MACE-MPA-0 (machine-learned potential) gives rhombohedral LiOs₂CuO₆ in R32 a frequency of the lowest Γ-point optical mode (negative values denote imaginary frequencies) of -198.3 1/cm. GGA-PBEsol gives tetragonal CuIn₂AsS₂ in I4̄m2 a bulk modulus K of 67 GPa.